Computed values

When a V_{Cu} center in Cu (Fm-3m, no. 225) is calculated with RPBE + transition-state theory with r²SCAN vibrations (remark: the same calculation in r2SCAN missed its lab check on diffusion in compounds, but not in pure metals), the log10(D_defect / cm² s⁻¹) at 300 °C is -7.8.